Calculated properties

r²SCAN gives the (100) surface of CsBeF3 [P212121] (9.6 Å film) an E_vac − E_CBM of 0.4 eV.
MACE-MPA-0 (machine-learned potential) predicts that La4Ir3RhAu2 [Cm] has an isotropic aggregate V_S of 1.511 km/s and a Debye temperature derived from elastic moduli of 176.3 K.
r²SCAN gives a Se_P center (site 2 of 2) in trigonal InGa2PAs2 [P3m1] (substitution level 1/8) (remark: doubtful) a substitution energy of 0.2 eV.
SevenNet-0 (machine-learned potential) gives Mn4GeS8 [F-43m] a lowest optical phonon frequency at Γ (imaginary shown as negative) of 85.26 cm⁻¹.
r²SCAN predicts that a Zr_Mg center in wurtzite MgSe (substitution level 1/36) has a lattice parameter a of 4.234 angstrom, a cell length c of 6.812 angstrom, a ⟨d⟩ from the doped site to its 4 NNs of 2.707 angstrom and a ΔV_atom/V_atom of 0.516 %.
TASK predicts that the (100) surface of triclinic Ca2CrN3 [P-1] (d_slab = 4.7 Å) has an E_vac − E_CBM of 1.1 eV.
TASK predicts that the (010) surface of TaRhGe [Pnma] (3.8 Å film) has a computed bandgap of 0.0 eV.
HSE06 gives Fe2Pd6Cu [Fmmm] a mean density of states in a window of roughly ±0.2 eV centred on E_F of 0.325 states/eV per atom, a spin polarization near the Fermi level of -39.46 % and a largest atomic spin magnetic moment of 3.760 μ_B.
vdW-DF3-opt1 predicts that orthorhombic Sc3Pt2Al [Immm] (remark: doubtful: it includes the strain energy of another functional's geometry) has an E_form of -1.0 eV atom⁻¹.
MS1 gives a Li_Zn^0 center in rhombohedral Li4ZnN2 [R-3m] (28-atom simulation cell) (remark: doubtful: the moment doesn't fit the electron count, so bands are partly filled on this k-mesh) a total spin magnetic moment of the cell of 0.711 μ_B and a largest atomic spin magnetic moment of 0.138 μ_B.
GGA-PBEsol predicts that the (110) surface of orthorhombic Sr2PtH6 [Cmce] (d_slab = 10.2 Å) has an E_vac − E_CBM of 2.0 eV.
LDA gives the (11-20) surface of rhombohedral CaYSeS [R3m] (d_slab = 5.9 Å) a mean density of states in a window of roughly ±0.2 eV centred on E_F of 0.576 states/eV per atom.
optB86b-vdW gives orthorhombic La2Pd3AgP4 [C222] a mean density of states in a window of roughly ±0.4 eV centred on E_F of 0.348 states/eV per atom.
HSE06 gives a Sb_Si center in tetragonal ZrNi2Si2 [I4/mmm] (substitution level 1/10) a substitution energy of 1.4 eV.
GGA-PBEsol predicts that tetragonal EuFe2Si2 [I4/mmm] (remark: doubtful) has a mean density of states in a window of roughly ±0.4 eV centred on E_F of 1.875 states/eV per atom, a spin polarization near the Fermi level of 68.10 % and a largest atomic spin magnetic moment of 6.593 μ_B.
r²SCAN predicts that tetragonal TiNi5Cu2 [I4/mmm] has an E_form of -0.2 eV atom⁻¹.
HSE06 gives orthorhombic Mg8SbAs3N2 [Amm2] a mean density of states in a window of roughly ±0.4 eV centred on E_F of 0.358 states/eV per atom.
rev-vdW-DF2 predicts that a sheet of monoclinic In3GaSe4 [Pm] (layer count 1) (remark: doubtful) has an E_vac − E_CBM of 4.7 eV.
In experiments on HfTiO4 (orthorhombic, Pbcn), the optical gap is 3.42 eV (film, annealed, indirect allowed transition, XPS Hf:Ti 0.38:0.62, optical absorption). SCAN+rVV10 predicts that a Pd_Ti center in orthorhombic HfTiO4 [Pnc2] (substitution level 1/4) has a computed widest gap in the density of states around E_F of 1.834 eV and a computed HOMO-LUMO energy gap ΔE_HL of 1.834 eV.
GGA-PBEsol predicts that a Mo_V center (site 2 of 2) in orthorhombic WV2IrO8 [Imm2] (substitution level 1/6) has a substitution energy of 1.7 eV.
HSE06 predicts that Sn substituting for V in V [Im-3m] (1 in 32) has a mean density of states in a window of roughly ±0.4 eV centred on E_F of 1.062 states/eV per atom.
r²SCAN gives monoclinic Sn2Ge4SeTe5 [Pm] a lattice parameter a of 4.545 angstrom, a unit-cell edge length b of 4.238 angstrom and a cell length c of 18.49 angstrom.
HSE06 gives Ta2Co [I4/mcm] a mean density of states in a window of roughly ±0.4 eV centred on E_F of 0.651 states/eV per atom.
GGA-PBEsol predicts that rhombohedral Ba2Pd6GaAl [R-3] has a mean density of states in a window of roughly ±0.2 eV centred on E_F of 0.278 states/eV per atom, a Hill shear modulus of 22.06 GPa, a Hill Young's modulus E_H of 60.44 GPa, a C11 of 128.1 GPa, a C12 of 57.92 GPa and a C13 of 53.01 GPa.